Computed values

formula, symmetry, method, remark, result
TiAl2, "I41/amd, no. 141", r²SCAN, -, modulus of rigidity (G) 90 GPa; Young's modulus E 215 GPa
CaLaFeWO6, "Pc, no. 7", r2SCAN+U, -, modulus of rigidity (G) 57 GPa; Young's modulus E 151 GPa
Cu3Ga3Te4Se2, C2, r2SCAN+rVV10, -, net magnetization 0.00 μ_B/atom
β-Li2SO4, P21/c, diffusion Monte Carlo on cohesion (with LDA's fixed nodes), -, diffusion Monte Carlo cohesive energy 4.50 eV/atom
SrV10O15, "Cmce, no. 64", r2SCAN+U, the magnetic order is undecided, net magnetization 0.00 μ_B/atom
Ge2Te3, "P-31m, no. 162", rev-vdW-DF2, -, heat of formation -0.03 eV/atom
Pd3Se2, "R32, no. 155", r²SCAN, -, mass density 8.38 g cm⁻³; formation energy ΔE_cp relative to the most competing phases 16 meV/atom; cohesion energy 3.78 eV/atom; DOS(E_F) 0.37 per eV per atom
Li3RhAl4, "I4/mmm, no. 139", "r2SCAN, from the Fermi surface", -, average plasma frequency 5.20 eV